First-principles data

MgCuPCl (P4/mmm, tetragonal) was studied in PET-OMat-S (machine-learned potential), where its E_form equals -0.43 eV/atom.
InGa5P6 (Cm) was studied in PET-MAD-S 1.6 (machine-learned potential), where its E_form equals -0.47 eV/atom.
Co2Pt2SiGe (P-6m2, hexagonal) was studied in GGA-PBEsol, where its E_form equals -0.28 eV/atom.
PtCoAl4 (I422) was studied in r²SCAN (remark: doubtful: it includes the strain energy of another functional's geometry), where its E_form equals -0.51 eV/atom.
Within SevenNet-l3i5 (machine-learned potential), Ni6HgSn (R-3m, rhombohedral) is found to have an E_form of 0.04 eV/atom.
Within r²SCAN, ScAlAs2 (I4_1/amd, tetragonal) (remark: doubtful: it includes the strain energy of another functional's geometry) is found to have an E_form of -0.85 eV/atom.
Within r²SCAN, InAlN2 (Cm, monoclinic) is found to have an E_form of -0.82 eV/atom.
Within GGA-PBE, Ca2LiGe (F-43m, cubic) is found to have an E_form of -0.16 eV/atom.
ReSSe (R3m, rhombohedral) was studied in r²SCAN (remark: doubtful: it includes the strain energy of another functional's geometry), where its E_form equals -0.20 eV/atom.
Within SevenNet-l3i5 (machine-learned potential), Zr3NbO8 (Amm2) is found to have an E_form of -3.03 eV/atom.
Ca2TiSnO6 (Pmm2, orthorhombic) was studied in GGA-PBEsol, where its E_form equals -2.68 eV/atom.
HfZrB2 (P4/mmm, tetragonal) was studied in r²SCAN, where its E_form equals -0.45 eV/atom.